[DFT-PBEsol] Bi2Ba3O6 (space group I4/mmm): hole eff. mass (directional harmonic avg.) = 0.193 m_0
[r2SCAN+D3(BJ)] NbOBr3 (space group C2/m) (remark: doubtful): hole eff. mass (directional harmonic avg.) = 1.017 m_0